First-principles data

formula; symmetry; case; theory; remark; result
TiPtGe2(110); Pmc21, no. 26; 8.9 Å film; DFT-PBEsol; doubtful: the cells may differ in a second way, such as a distortion that only some of them made, so their differences needn't come from the stated change; workfunction 4.40 eV
Co6Cu(001); C2/m, no. 12; 7.3 Å film; PBEsol+DMFT; -; computed band-gap energy 0.00 eV
CaMg3Zn; P21/m; -; DFT-HSE06; -; computed band-gap energy 0.00 eV
Nb6RhAu; Pm-3, no. 200; Cd substitutional on Au, 1 in 4; DFT-HSE06; doubtful: it includes the strain energy of another functional's geometry; substitutional energy 1.11 eV
KLiCrO4(100); I-4, no. 82; 8.3 Å film; DFT-PBEsol; -; E_vac − E_CBM 3.99 eV
Ca2LaAg2Ge2; R-3m, no. 166; -; vdW-DF3-opt2; doubtful: it includes the strain energy of another functional's geometry; formation energy from the elements -0.52 eV/atom
PdAuSn6Sb2(100); C2, no. 5; 11.6 Å film; DFT-r2SCAN; -; computed band-gap energy 0.00 eV
FePdNi; I4mm, no. 107; -; DFT-HSE06; -; "density of states within about 0.2 eV of the Fermi energy 0.444 states/eV per atom; spin polarisation in the vicinity of the Fermi level -52.20 %; largest local magnetic moment (spin contribution) 3.369 Bohr magnetons"